DFT results

amorphous Ga-Zn oxide (Ga:Zn = 2:1), O atom (bonded to 2 Ga and 1 Zn at 1.81 to 1.99 Å), defect-free, quenched sample 4 by r²SCAN with semicore states (remark: such values missed their lab check; a learned potential made the glass) → ¹⁷O quadrupole coupling constant (C_Q) 5.05 MHz
sphalerite-type GaN with Li and Hf occupying 2.08% and 4.17% of the cation sublattice, respectively, unstressed, disorder represented by a single Ga₄₅Hf₂LiN₄₈ quasirandom cell by HSE06 on r²SCAN+rVV10 geometries (remark: this method missed its lab check) → theoretical energy gap (counting any defect levels) 2.64 eV
In₂O₃ in the amorphous state, O atom (neighbours In at 2.10 Å (which has 5 O), In at 2.10 Å (4 O), In at 2.26 Å (5 O), In at 2.34 Å (5 O); 2.89 Å from the defect) at an O vacancy holding one H (charge 0; as H on metal; the missing O was bonded to 4 In; nearest metals In at 2.4 Å, In at 2.5 Å, In at 2.5 Å, In at 2.5 Å and In at 2.6 Å) by LAK on r²SCAN geometries (remark: a learned potential made the glass; it may ionize in a larger cell; this form is never the stable one in HSE06) → site-projected s spin magnetisation (PAW sphere) 0.006 electrons, p component of the local spin magnetization in the PAW sphere 0.048 electrons
ZrO₂ + 6.25 at.% Ba (cation basis), orthorhombic Pbca, antipolar, with 3.12% of O sites empty to balance the dopant charge, on a (001) polar-phase template at -2% epitaxial strain, in its own energetically favored orientation, one Zr₃₀Ba₂O₆₂ quasirandom configuration by r²SCAN+rVV10 (remark: not checked against measurements) → film energy relative to the polar orthorhombic phase (Pca2_1) film -49.8 meV per formula unit
Ga_As substitutional defect near the HfO₂/GaAs(110) interface, 5.2 Å into the GaAs from interface 1, the upper (110) face of GaAs against HfO₂, site bonded to 4 Ga by TASK (remark: one site in one model; its depth differs with its charge; the same calculation in HSE06 missed its lab check) → effective correlation energy U_eff at charge state +1 0.25 eV
aqueous cleavage of the Si-Si bond of SiH(OSiH3)2-SiH3 (a cluster model of silicon's native oxide) by HF with H3O⁺, with 3 extra water molecules treated explicitly, 1 mol L⁻¹ preassembled etchant, via an associative pathway by ωB97M-V/SMD//B3LYP-D4 (remark: this method missed its lab check) → gas-phase electronic contribution to the activation free energy at 25 °C 159.3 kJ/mol, continuum solvation correction ΔΔG_solv to the free-energy barrier at 25 °C -115.2 kJ/mol, vibrational zero-point term in the activation Gibbs energy at T = 25 °C 14.0 kJ/mol, thermal enthalpy term in the activation free energy at 25 °C 0.3 kJ/mol, entropy term (-TΔS) of the free energy barrier at 25 °C 57.8 kJ/mol
Mg on Ga's site with added H near the interface of Al2O3 on GaN(0001), 6.2 Å deep in GaN, interface 1, Ga-face (0001) GaN/Al₂O₃ by r²SCAN (remark: one site in one model; not checked against measurements) → energy released on binding a free H atom when E_F lies at the top of the GaN valence band 3.34 eV, H removal energy referenced to the free atom at E_F = (E_c + E_v)/2 of GaN (positive if bound) 2.16 eV, E_b vs. free H atom (E_F = E_c of GaN, > 0 if bound) 0.98 eV
saddle point for B migration into the Ru(10-11) surface, boron coverage 1.5 nm⁻², connecting the most favorable sites on the surface and at most 2.15 Å beneath it by rev-vdW-DF2 → frequency ν of the softer of the two B vibrations perpendicular to the diffusion path, host held fixed 276 cm^-1, higher frequency of the two B modes orthogonal to the reaction coordinate in a rigid host 717 cm^-1
Cu(hfac)(vtms) adsorbed on Al/Cu-terminated θ-CuAl2(101), hfac: hexafluoroacetylacetonate, vtms: vinyltrimethylsilane, SiC5H12 by detailed balance with unit sticking on rev-vdW-DF2 (remark: this method missed its lab check on binding energies; some starts fell apart, so it may be short-lived) → log10 of the thermal desorption rate constant k_des in s⁻¹ at 200 °C -4.1, log10 of the thermal desorption rate constant k_des in s⁻¹ at 300 °C -0.2, log10 of the thermal desorption rate constant k_des in s⁻¹ at 400 °C 2.5
P in place of Si at the coincidence-lattice heterointerface of C54 TiSi₂(001) and Ti-terminated TiN(111), solute density one per 1.38 nm², 7:19 coincidence cell, 4.2° rotation, TiN strained by -3.1% and -3.6%, cell setting with a shortest and c longest by r²SCAN (remark: not checked against measurements; an idealized interface, with no sites tried inside the TiN; may not be fully relaxed; the host has moments that may be an artifact; the interface was relaxed in a higher electronic state) → segregation energy at the most stable site, relative to a substitutional site in bulk TiSi₂ (negative = favorable segregation) -0.62 eV
decomposition of adsorbed CCHCHCHCC to adsorbed CCHCHCHC and adsorbed atomic carbon on the Rh(100) surface by optB88-vdW//rev-vdW-DF2 (remark: not checked against measurements) → Δ_rE for separately adsorbed species -0.44 eV
a Ga dangling bond (backed by three N) near the interface of SiO2 on the polar faces of Al0.25Ga0.75N, 0.6 Å into the Al0.25Ga0.75N from interface 1, the metal face, (0001), of Al0.25Ga0.75N against SiO2, total charge 0, reaction: among the atoms of Ga-H + H′2, a step that breaks Ga-H and H-H and forms Ga-O and H-H by HISS + transition-state theory with a kT/h prefactor (remark: one path at one site in one model; a more direct path may be much lower; the H2 is bound to the site; not checked against measurements) → log10(k_f/s⁻¹) with zero-point energy correction at 125 °C 3.4, log10(k_f/s⁻¹) with zero-point energy correction at 400 °C 7.5